* InSiTe3, sheet: HSE06 ionization energy 5.71 eV
* CaPtAs(110) surface (No. 26), 11.7 Å thick film: EV93 ionization energy 3.37 eV